DFT results

With SevenNet-0 (machine-learned potential), we obtain for ThSn2O6 (P-31m) a shear modulus (Hill average) of 57.24 GPa, a Young's modulus (Hill average) of 152.3 GPa, a highest zone-centre vibration of the computed cell of 626.1 cm⁻¹, a Poisson's ratio (Hill average) of 0.330, a longitudinal speed of sound in a polycrystal of 5.564 km/s and a transverse speed of sound in a polycrystal of 2.800 km/s.

Experimentally, PbTiO3 (P4mm) has a Young's modulus of 81 GPa (298 K) and a Poisson's ratio of 0.2 (perovskite, ceramic, approximate). With PET-OMAD-S (machine-learned potential), we obtain for tetragonal perovskite PbTiO3 a shear modulus (Hill average) of 42.77 GPa, a Young's modulus (Hill average) of 107.9 GPa, an energy relative to the R3m structure of -4.31 meV/atom, a Poisson's ratio (Hill average) of 0.262, a longitudinal speed of sound in a polycrystal of 4.080 km/s and a transverse speed of sound in a polycrystal of 2.318 km/s.

With PBEsol, we obtain for ordered Cd0.5Zn0.5S (P3m1, No. 156) a shear modulus (Hill average) of 23.35 GPa, a Young's modulus (Hill average) of 62.81 GPa, an elastic constant C11 of 95.70 GPa, an elastic constant C12 of 51.79 GPa and an elastic constant C13 of 47.00 GPa.

With SevenNet-0 (machine-learned potential), we obtain for Hf2Sn2S7Se (Cm) a shear modulus (Hill average) of 17.33 GPa, a Young's modulus (Hill average) of 44.53 GPa, a Poisson's ratio (Hill average) of 0.285, a longitudinal speed of sound in a polycrystal of 3.347 km/s, a transverse speed of sound in a polycrystal of 1.835 km/s and an elastic Debye temperature of 210.7 K.

Calculations on SnGeSeTe (Pmc21, No. 26) with LDA yield a shear modulus (Hill average) of 14.61 GPa, a Young's modulus (Hill average) of 38.37 GPa, a Poisson's ratio (Hill average) of 0.314, a longitudinal speed of sound in a polycrystal of 2.917 km/s and a transverse speed of sound in a polycrystal of 1.520 km/s.

With EAM (force field), we obtain for FePtPd6 (Cmcm, No. 63) a shear modulus (Hill average) of 60.07 GPa, a Young's modulus (Hill average) of 163.6 GPa, a Poisson's ratio (Hill average) of 0.362, a longitudinal speed of sound in a polycrystal of 4.633 km/s, a transverse speed of sound in a polycrystal of 2.156 km/s and an elastic Debye temperature of 297.9 K.

With GFN1-xTB (tight binding), we obtain for TiMoS4 (P-6m2, No. 187) (remark: doubtful: it relaxed to a cell whose proportions differ from the given one's by over 8%) a shear modulus (Hill average) of 18.63 GPa, a Young's modulus (Hill average) of 50.12 GPa, an elastic constant C11 of 139.0 GPa, an elastic constant C12 of 49.69 GPa and an elastic constant C13 of 15.07 GPa.

In experiments on SiC (P63mc), the Young's modulus is 480 GPa (4H, single crystal, 298 K, p-type layer, doubly-clamped beams, resonant beam frequency), the C11 is 502 GPa (hexagonal (4H, 6H), single crystal, one value given for both 4H and 6H), the C12 is 95 GPa (hexagonal (4H, 6H), single crystal, one value given for both 4H and 6H) and the C13 is 52 GPa (4H, 300 K). In experiments on SiC (phase not stated), the shear modulus is 170 GPa (polycrystal, 298 K). Calculations on 4H-SiC (P63mc, No. 186) (input structure in space group P63mc) with PBE+D3 yield a shear modulus (Hill average) of 189.2 GPa, a Young's modulus (Hill average) of 440.2 GPa, an elastic constant C11 of 497.5 GPa, an elastic constant C12 of 107.6 GPa and an elastic constant C13 of 52.69 GPa.

Calculations on CsO3Cl (R3m, No. 160) with LDA yield a shear modulus (Hill average) of 12.96 GPa, a Young's modulus (Hill average) of 33.25 GPa, an elastic constant C11 of 50.04 GPa, an elastic constant C12 of 17.99 GPa and an elastic constant C13 of 16.87 GPa.

With PET-OMat-S (machine-learned potential), we obtain for Ba2RuTaO6 (P4/mmm, No. 123) a shear modulus (Hill average) of 87.65 GPa, a Young's modulus (Hill average) of 221.9 GPa, an elastic constant C11 of 292.4 GPa, an elastic constant C12 of 118.5 GPa, an elastic constant C13 of 78.35 GPa and an elastic constant C33 of 289.4 GPa.

When Ge (Fd-3m) is measured, the shear modulus is 54.5 GPa (isotropic aggregate from single-crystal data), the Poisson's ratio is 0.278 (close to -s12/s11, cube-axis value), the Vickers hardness is 7.5 GPa (single crystal, 300 K) and the longitudinal speed of sound is 5.18 km/s (293 K). When Ge (cubic, Fd-3m) is measured, the Young's modulus is 130.3 GPa (298 K). Calculations on R8 Ge with PET-MAD-S 1.6 (machine-learned potential) yield a shear modulus (Hill average) of 42.45 GPa, a Young's modulus (Hill average) of 102.7 GPa, an energy relative to the P43212 structure of -13.87 meV/atom, a Poisson's ratio (Hill average) of 0.210, a Vickers hardness (empirical estimate) of 6.409 GPa and a longitudinal speed of sound in a polycrystal of 4.479 km/s.

With PET-OMat-S (machine-learned potential), we obtain for PdNiSi2 (P21/m, No. 11) a shear modulus (Hill average) of 56.21 GPa and a Young's modulus (Hill average) of 149.9 GPa.

With PET-MAD-S 1.6 (machine-learned potential), we obtain for CuGa2SnN4 (P-6m2, No. 187) a shear modulus (Hill average) of 68.75 GPa, a Young's modulus (Hill average) of 182.8 GPa, an elastic constant C11 of 315.8 GPa, an elastic constant C12 of 205.3 GPa, an elastic constant C13 of 92.70 GPa and an elastic constant C33 of 246.6 GPa.

With SevenNet-0 (machine-learned potential), we obtain for WMoIrAg (Pmm2, No. 25) (remark: doubtful: it relaxed to a cell whose proportions differ from the given one's by over 8%) a shear modulus (Hill average) of 57.38 GPa, a Young's modulus (Hill average) of 161.4 GPa, a Poisson's ratio (Hill average) of 0.406, a longitudinal speed of sound in a polycrystal of 4.864 km/s, a transverse speed of sound in a polycrystal of 1.934 km/s and an elastic Debye temperature of 260.6 K.

With PET-OMat-S+D3(BJ) (machine-learned potential), we obtain for SnPtS4 (P3m1, No. 156) a shear modulus (Hill average) of 27.27 GPa, a Young's modulus (Hill average) of 68.22 GPa, an elastic constant C11 of 156.8 GPa, an elastic constant C12 of 47.81 GPa, an elastic constant C13 of 17.36 GPa and an elastic constant C33 of 37.78 GPa.

Calculations on Cd3Hg3S5Se (P3m1, No. 156) with MACE-MPA-0 (machine-learned potential) yield a shear modulus (Hill average) of 14.03 GPa, a Young's modulus (Hill average) of 38.34 GPa, an elastic constant C11 of 71.88 GPa, an elastic constant C12 of 37.61 GPa, an elastic constant C13 of 32.84 GPa and an elastic constant C33 of 80.12 GPa.